Calculated properties

α-quartz SiO2(0001) with 9.7 F per nm², etch step (*O)SiF3 + FNO(g) → *ONO + SiF4(g) (FNO breaking the last Si-O back bond; once the site has reacted with 1 HF), 1.44 nm² cell
functional: rev-vdW-DF2//r2SCAN+rVV10
remark: not checked against measurements
E_ads = E(surface + reactant) − E(surface) − E(reactant): -0.19 eV
energy of the separated products relative to the separated reactants: -0.21 eV
reaction energy before product desorption (relative to isolated reactants): -0.35 eV
desorption energy of the gas-phase product: 0.14 eV

titanium disilicide (Fddd), Ga replacing Ti (Ga(Ti)), element-rich limits at μ_i = μ_i(pure element) or where a vacancy formation energy reaches zero, other compounds neglected
functional: DFT-r2SCAN
remark: not checked against measurements
heat of solution of bulk gallium at the Ti-rich limit: 4.11 eV
heat of solution of bulk gallium at the Si-rich limit: 2.52 eV

ZrO₂ (Pca2₁) doped with Ti at 6.25% of the cation sublattice, (111) growth plane, +1% biaxial strain, disorder represented by a single quasi-random Zr₃₀Ti₂O₆₄ supercell
functional: r2SCAN+rVV10
average QTAIM atomic charge of Ti: 2.35 e
average QTAIM atomic charge of Zr: 2.69 e
average QTAIM atomic charge of O: -1.34 e

gaseous SnF(NH2)2, name: diamidofluorotin
functional: binary-encounter-Bethe (BEB) theory on Hartree-Fock orbitals with an ωB97M-V threshold
remark: not checked against measurements
total EI cross section (10 eV): 0.165 Å²
total EI cross section (12 eV): 0.492 Å²
total EI cross section (15 eV): 1.29 Å²
total EI cross section (20 eV): 3.09 Å²
total EI cross section (30 eV): 5.99 Å²
total EI cross section (50 eV): 8.53 Å²

single Al atom adsorbed on Co(0001)
functional: RPBE
remark: the same calculation in r2SCAN+rVV10 missed its lab check on metal adatoms
energy of adsorption from the free atom (negative for stable adsorption): -3.124 eV

gaseous OsO3F2, name: difluorotrioxoosmium
functional: ωB97M-V//ωB97X-D3(BJ)
remark: not checked against measurements; the double hybrid and the other functionals disagree; spin-contaminated
vertical ionisation energy (VIE): 13.27 eV

IGZO (P2/m), H–vacancy defect pair (Hᵢ–V(O)), ordered-cation cell, O site, neighbours 3 In + 1 Zn, d_avg = 2.12 Å, M = 1 μB (q = +2), M = 0 μB (q = +1), metastable at q = +1
functional: DFT-r2SCAN
remark: one charge is never the lowest (negative U); the pair isn't bound at some charges
generalized coordinate change ΔQ, charge states +2/+1: 7.03 amu^½ Å
largest single-atom relaxation between charge states +2 and +1: 0.78 Å

clean W(110), Si atom (in H7NSi3; bonded to 2 H and N, and to 2 W of the surface; Si-N 1.83 Å, Si-surface W 2.51 to 2.70 Å) of reacted trisilylamine (split into H8NSi3 (on W) and H (on W)), at a coverage of 0.88/nm²
functional: r2SCAN ΔSCF on r2SCAN+rVV10 geometries
remark: its lab check passed, but had no case like this; other products may be lower
BE(Si 2p3/2) relative to the Fermi edge with single-line experimental calibration: 100.10 eV

an isolated pair of neutral Xe and Bi atoms, lowest electronic state found, spin-unrestricted
functional: scalar-relativistic r2SCAN
number of excess majority-spin electrons at a distance of 1.1 Å: 1
number of excess majority-spin electrons at a distance of 1.2 Å: 1
number of excess majority-spin electrons at a distance of 1.3 Å: 1
number of excess majority-spin electrons at a distance of 1.4 Å: 1
number of excess majority-spin electrons at a distance of 1.5 Å: 1
number of excess majority-spin electrons at a distance of 1.6 Å: 1

pristine m-HfO₂(-111), ordered monolayer of the sulfonic acid C18H38O3S (R-SO3H → RSO3* + H*, R = octadecyl, H* on a surface anion), 2.29 molecules/nm², 1 per cell
functional: r2SCAN+rVV10 on rev-vdW-DF2 geometries
remark: not checked against measurements
reaction energy per molecule relative to the uncoated surface and gas-phase molecules (negative = favorable): -4.95 eV

an isolated pair of neutral Ca and Cs atoms, lowest electronic state found, classical scattering by the repulsive part of the potential, by centre-of-mass energy
functional: scalar-relativistic ωB97M-V
remark: not checked against measurements
MTCS at 100 eV: 5.29 Å²
MTCS at 300 eV: 3.05 Å²
MTCS at 1000 eV: 1.49 Å²
MTCS at 3000 eV: 0.738 Å²

reaction Ir(MeCp)(chd)(g) + 63/2 O3(g) → Ir(s) + 12 CO2(g) + 63/2 O2(g) + 15/2 H2O(g), chd: 1,3-cyclohexadiene
functional: RPBE//rev-vdW-DF2
remark: this method missed its lab check, putting depositions too far uphill
electronic energy change of the reaction, ΔE: -111.78 eV
Gibbs free energy of reaction at 200 °C and 1 bar partial pressure of each gas: -124.10 eV
Gibbs free energy of reaction at 300 °C and 1 bar partial pressure of each gas: -126.79 eV
Gibbs free energy of reaction at 400 °C and 1 bar partial pressure of each gas: -129.41 eV

polar Pca2₁ phase of Hf₀.₅Zr₀.₅O₂ with 6.25 cat.% Ga and compensating vacancies on 1.56% of O sites, uniform switching through the tetragonal structure, (001) film, ε_biax = +1%, one quasirandom Hf₁₅Zr₁₅Ga₂O₆₃ cell
functional: DFT-r2SCAN
remark: not checked against measurements; the tetragonal structure is distorted
total energy change on polarization reversal with the dopant configuration frozen: 30.3 meV per formula unit
P_s along c (ΔP/2): 38.4 μC/cm²

SiClF₃ on the Mo/Si-terminated (110) surface of tetragonal MoSi₂
functional: RPBE//rev-vdW-DF2
remark: the same calculation in rev-vdW-DF2 missed its lab check
surface binding energy of the adsorbate, E_b (negative if bound): 0.18 eV
formation energy relative to HF(g), SiH₄(g), HCl(g) and H₂(g): -3.98 eV

vapor-phase ligand metathesis of MoCl₄ with Zn(C₂H₅)₂ giving Mo(C₂H₅)Cl₃ and Zn(C₂H₅)Cl
functional: PBE0-D3(BJ)//ωB97X-D3(BJ)
remark: not checked against measurements; a lower saddle may exist
ΔH‡(298 K) relative to separated reactants on the triplet surface: -13.5 kJ mol⁻¹

scandium trialuminide (Pm-3m), free-standing 0.94 nm thick (111) film, number of atomic layers N = 4
functional: RPBE on rescaled r2SCAN geometries
DOS at E_F: 0.613 states/(eV atom)

Al (Fm-3m), Ge on Al's site
functional: LAK + defect scattering theory
specific residual resistivity (dilute limit): 0.914 μΩ cm per at.%

a-Al₂O₃ functionalized with OH at 7.2 groups/nm², Ti atom (bonded to 4 O, and to O of the surface) of intact adsorbed Ti(OMe)4, at a coverage of 0.90/nm²
functional: r2SCAN ΔSCF on r2SCAN+rVV10 geometries
remark: not checked against measurements; one small patch, and a learned potential made the glass; the surface is metastable, as it has a lower form; less sure for a transition metal in a compound
initial-state part of the Ti 2p3/2 shift (relative to Ti bonded to 4 O in gaseous Ti(OMe)4): 1.38 eV

silicon, Zn–Zn defect pair (Zn(Si)–Zn(Si)), charge -1, spin 1/2, about C2h symmetry, nucleus: Si with 4 Si at 2.33 to 2.36 Å, 2.33 Å from the atom with the most spin, mean of 4 alike
functional: DFT-HSE06
remark: probably depends on the cell's size; the isotropic part lacks core polarization
²⁹Si HFC A_xx (principal value of smallest magnitude): 1.76 MHz
²⁹Si A-tensor principal component of second-largest magnitude: 3.77 MHz
²⁹Si HF tensor principal value A_ii (largest in magnitude): 4.38 MHz

interstitial N at the asymmetric 70° grain boundary (10 -6 -4 1)/(8 -6 -2 -9) in hcp Ru, site ranked 3 of 130 from the most stable by a learned potential, 0.99 solute atoms per nm²
functional: DFT-PBEsol
remark: not checked against measurements
binding energy relative to the solute's most stable bulk Ru site, negative when bound: -1.95 eV

tungsten disilicide (I4/mmm), C11b structure, (110)[1-11] shear, all other stress components relaxed
functional: RPBE
remark: the same calculation in r2SCAN missed its lab check
τ_ideal (true shear stress, first peak): 26.3 GPa

reaction Ni(CH2CHCH2)(Cp)* + H* → Ni(CH2CHCH2)* + CpH* on Si-terminated NiSi2(111)
functional: r2SCAN+rVV10//rev-vdW-DF2
remark: the same calculation in rev-vdW-DF2 missed its lab check; the path may rise further; only an estimate, as no saddle converged
transition-state energy relative to the separately adsorbed reactants: 1.20 eV

tetragonal P42/nmc HfO₂ with B substituting 6.25% of the cation sites and charge-compensating vacancies on 1.56% of the O sites, relaxed lattice parameters and positions (zero stress), one Hf₃₀B₂O₆₃ SQS, no configurational averaging
functional: r2SCAN+rVV10
remark: the tetragonal cell is distorted, and is tetragonal only on average
mean Born dynamical charge of B: 2.60 e
mean Born dynamical charge of Hf: 5.17 e
mean Born dynamical charge of O: -2.55 e

O-covered Mo(110) (0.50 ML, threefold sites, 2×1), Cl atom (bonded to 3 Mo of the surface) of reacted Si(nPr)Cl3 (split into C3H7Cl2Si (on O) and Cl (on Mo)), at a coverage of 0.89/nm²
functional: r2SCAN on r2SCAN+rVV10 geometries
remark: other products may be lower
ground-state Bader charge of Cl: -0.57 e
Bader charge on Cl in the core-hole state, including the charge of the hole: -0.05 e
adsorbate's uptake of Bader electrons in response to core ionisation (overstates the charge transfer): 0.50